HfO₂:Sr (Pca2₁, 3.12% cation-site substitution, 1.56% of O sites vacant for charge balance), (001)-oriented film at -3% epitaxial strain, biaxial, one Hf₃₁SrO₆₃ special quasirandom structure, uniform switching through the t-phase by PBEsol (remark: not checked against measurements) => polarization reversal barrier 66.4 meV per formula unit, relative energy of the reversed state (initial state = 0, dopants not redistributed) 37.1 meV per formula unit, spontaneous polarisation along c, taken as half the switched charge 56.9 μC/cm²
polar orthorhombic (Pca2_1) Hf₀.₅Zr₀.₅O₂, Y on 6.25% of cation sites, Gd on 6.25% of cation sites, compensating O vacancies on 3.12% of O sites, unstressed, one Hf₁₄Zr₁₄Y₂Gd₂O₆₂ SQS, uniform polarization inversion, SA-type oxygen displacement across the cation planes, Pbcm structure on the path by HSE06 on r2SCAN+rVV10 geometries (remark: not checked against measurements) => polarization reversal barrier 191.9 meV per formula unit
polar orthorhombic (Pca21) ZrO2 with Gd on 6.25% of the cation sites, Ce on 3.12% of the cation sites and compensating vacancies on 1.56% of the O sites, stress-free, one quasi-random Zr29Gd2CeO63 cell, uniform polarization reversal with the polar and spacer layers swapping roles by LDA (remark: not checked against measurements) => polarization reversal barrier 29.0 meV per formula unit, relative energy of the reversed state (initial state = 0, dopants not redistributed) 23.2 meV per formula unit, spontaneous polarisation along c, taken as half the switched charge 46.3 μC/cm²
yttrium-doped wurtzite AlN (16.7% of cation sites), (0001) film, in-plane biaxial strain -3%, a single quasi-random Al₄₀Y₈N₄₈ configuration, best (lowest) unconstrained path found for reversing P in 48 f.u. by LDA (remark: not checked against measurements) => polarization reversal barrier 67.1 meV per formula unit
polar orthorhombic Hf₀.₅Zr₀.₅O₂ with Ti substituting for 6.25% of the cations, (111) film, in-plane biaxial strain 0%, a single quasi-random Hf₁₅Zr₁₅Ti₂O₆₄ configuration, best (lowest) unconstrained path found for reversing P in 32 f.u. by HSE06 on r2SCAN+rVV10 geometries (remark: not checked against measurements) => polarization reversal barrier 40.7 meV per formula unit
ZrO₂:Mg (Pca2₁, 3.12% cation-site substitution, 1.56% of O sites vacant for charge balance), (001)-oriented film at -2% epitaxial strain, biaxial, one Zr₃₁MgO₆₃ special quasirandom structure, uniform switching through the t-phase by r2SCAN+rVV10 (remark: not checked against measurements) => polarization reversal barrier 33.8 meV per formula unit, relative energy of the reversed state (initial state = 0, dopants not redistributed) 10.0 meV per formula unit, spontaneous polarisation along c, taken as half the switched charge 55.6 μC/cm²
wurtzite AlN alloyed with Mg and Zr at 12.5% and 12.5% of the cation sites, respectively, stress-free, one Al₃₆Mg₆Zr₆N₄₈ SQS, most favourable unconstrained ferroelectric reversal path identified in a cell of 48 f.u. by PBEsol (remark: not checked against measurements) => polarization reversal barrier 63.1 meV per formula unit
polar orthorhombic Hf₀.₅Zr₀.₅O₂ with Si substituting for 6.25% of the cations, (111) film, in-plane biaxial strain 0%, a single quasi-random Hf₁₅Zr₁₅Si₂O₆₄ configuration, best (lowest) unconstrained path found for reversing P in 32 f.u. by HSE06 on r2SCAN+rVV10 geometries (remark: not checked against measurements; may be too low) => polarization reversal barrier 7.0 meV per formula unit
erbium-doped wurtzite AlN (25% of cation sites), stress-free, one Al₃₆Er₁₂N₄₈ SQS, most favourable unconstrained ferroelectric reversal path identified in a cell of 48 f.u. by HSE06 on r2SCAN+rVV10 geometries (remark: not checked against measurements) => polarization reversal barrier 58.9 meV per formula unit
polar orthorhombic (Pca21) ZrO2 with Ge on 6.25% of the cation sites, (001) film at -1% biaxial strain, one quasi-random Zr30Ge2O64 cell, lowest unconstrained path found for polarization reversal in 32 formula units by PBEsol (remark: not checked against measurements; the path passes a structure below both polar states) => polarization reversal barrier 9.1 meV per formula unit
polar orthorhombic (Pca21) ZrO2 with C on 6.25% of the cation sites, stress-free, one quasi-random Zr30C2O64 cell, lowest unconstrained path found for polarization reversal in 32 formula units by r2SCAN+rVV10 (remark: not checked against measurements) => polarization reversal barrier 60.3 meV per formula unit
polar o-HfO₂ co-doped on the cation sublattice with La (12.5%) and Mo (6.25%), unstressed, one Hf₂₆La₄Mo₂O₆₄ SQS, uniform polarization inversion, SA-type oxygen displacement across the cation planes, Pbcm structure on the path by HSE06 on r2SCAN+rVV10 geometries (remark: not checked against measurements) => polarization reversal barrier 193.2 meV per formula unit
indium-doped wurtzite AlN (8.33% of cation sites), (0001) film, in-plane biaxial strain -1%, a single quasi-random Al₄₄In₄N₄₈ configuration, best (lowest) unconstrained path found for reversing P in 48 f.u. by HSE06 on r2SCAN+rVV10 geometries (remark: not checked against measurements) => polarization reversal barrier 93.2 meV per formula unit
polar o-HfO₂ co-doped on the cation sublattice with Sc (3.12%) and Ta (3.12%), zero stress, single Hf₃₀ScTaO₆₄ SQS, homogeneous polarization switching via the tetragonal phase by r2SCAN+rVV10 (remark: not checked against measurements) => polarization reversal barrier 84.4 meV per formula unit, relative energy of the reversed state (initial state = 0, dopants not redistributed) -0.3 meV per formula unit, spontaneous polarisation along c, taken as half the switched charge 54.1 μC/cm²
wurtzite GaN with Zn on 4.17% of the cation sites and Zr on 4.17% of the cation sites, stress-free, one quasi-random Ga44Zn2Zr2N48 cell, lowest unconstrained path found for polarization reversal in 48 formula units by r2SCAN+rVV10 (remark: not checked against measurements) => polarization reversal barrier 116.3 meV per formula unit
polar orthorhombic (Pca21) ZrO2 with Gd on 3.12% of the cation sites, Ga on 3.12% of the cation sites and compensating vacancies on 1.56% of the O sites, stress-free, one quasi-random Zr30GdGaO63 cell, uniform polarization reversal with the polar and spacer layers swapping roles by r2SCAN+rVV10 (remark: not checked against measurements) => polarization reversal barrier 28.2 meV per formula unit, relative energy of the reversed state (initial state = 0, dopants not redistributed) 12.3 meV per formula unit, spontaneous polarisation along c, taken as half the switched charge 47.2 μC/cm²